compound & system & theory & remark & result \\
\hline
amorphous InGaZnO4 of low density (5.24 g/cm³) & Zn atom (bonded to 3 O; 2.88 Å from the defect) at interstitial H (charge +1; as a hydroxyl; nearest metals Ga at 2.4 Å, Zn at 2.7 Å, Zn at 2.9 Å, Zn at 2.9 Å and Ga at 3.1 Å) & LAK on r2SCAN geometries & such values missed their lab check; a learned potential made the glass & electric quadrupole interaction constant C_Q(⁶⁷Zn) 47.0 MHz \\
In-Ga-Zn oxide (amorphous, 4:2:3 metal atomic ratio) & Zn atom (neighbours O at 1.93, 2.03, 2.31 and 2.31 Å; H at 1.61 Å; nearest metal In at 3.16 Å; 1.61 Å from the defect) at an O vacancy holding one H (charge -1; as H on metal; the missing O was bonded to 3 In and 1 Zn; nearest metals In at 1.9 Å, In at 2.2 Å, In at 2.2 Å, In at 2.4 Å and Zn at 2.9 Å) & DFT (r2SCAN) & such values missed their lab check; a learned potential made the glass; it may ionize in a larger cell; metals trap two of the electrons, and in HSE06 such forms are almost never as stable as charge +1 & electric quadrupole interaction constant C_Q(⁶⁷Zn) 25.6 MHz; EFG asymmetry parameter η 0.23 \\
gallium zinc oxide (amorphous, 1 Ga per 5 Zn) & Zn atom (bonded to 4 O; 2.60 Å from the defect) at interstitial H (charge -1; as H on metal; nearest metals Zn at 1.6 Å, Zn at 1.8 Å, Zn at 2.6 Å, Ga at 2.9 Å and Zn at 3.2 Å) & DFT (r2SCAN) & such values missed their lab check; a learned potential made the glass; usually not the lowest form at this charge & electric quadrupole interaction constant C_Q(⁶⁷Zn) 23.7 MHz; EFG asymmetry parameter η 0.56 \\
amorphous In-Ga-Zn oxide (In:Ga:Zn = 1:3:2) & Zn atom (bonded to 4 O; 2.74 Å from the defect) at an O vacancy (charge +2; the missing O was bonded to 3 Ga; nearest metals Ga at 1.9 Å, Ga at 1.9 Å, Ga at 2.4 Å, Zn at 2.7 Å and Zn at 3.1 Å) & LAK on r2SCAN geometries & such values missed their lab check; a learned potential made the glass & electric quadrupole interaction constant C_Q(⁶⁷Zn) -22.5 MHz \\
indium zinc oxide (amorphous, 1 In per 3 Zn) & Zn atom (neighbours O at 1.87, 1.87 and 1.89 Å; nearest metal Zn at 3.10 Å; 2.71 Å from the defect) at an O vacancy (charge +2; the missing O was bonded to 1 In and 3 Zn; nearest metals Zn at 2.0 Å, Zn at 2.3 Å, In at 2.6 Å, Zn at 2.7 Å and Zn at 3.3 Å) & HSE06 on r2SCAN geometries & such values missed their lab check; a learned potential made the glass & electric quadrupole interaction constant C_Q(⁶⁷Zn) 57.7 MHz; EFG asymmetry parameter η 0.04 \\
amorphous In-Zn oxide (In:Zn = 1:5) & Zn atom (bonded to 4 O at 1.91 to 2.13 Å), defect-free, quenched sample 1 & DFT (r2SCAN) & such values missed their lab check; a learned potential made the glass & electric quadrupole interaction constant C_Q(⁶⁷Zn) 27.9 MHz; EFG asymmetry parameter η 0.18 \\
In-Ga-Zn oxide (amorphous, 1:3:6 metal atomic ratio) & Zn atom (bonded to 3 O at 1.83 to 2.01 Å), defect-free, melt-quenched sample 1 & r2SCAN with semicore states & such values missed their lab check; a learned potential made the glass & electric quadrupole interaction constant C_Q(⁶⁷Zn) 57.7 MHz \\
In-Ga-Zn oxide (amorphous, 2:1:3 metal atomic ratio) & Zn atom (bonded to 4 O; 3.64 Å from the defect) at interstitial H (charge -1; as H on metal; nearest metals Zn at 1.7 Å, In at 2.0 Å, Zn at 3.0 Å, In at 3.0 Å and Zn at 3.5 Å) & DFT (r2SCAN) & such values missed their lab check; a learned potential made the glass; usually not the lowest form at this charge & electric quadrupole interaction constant C_Q(⁶⁷Zn) -27.4 MHz; EFG asymmetry parameter η 0.65 \\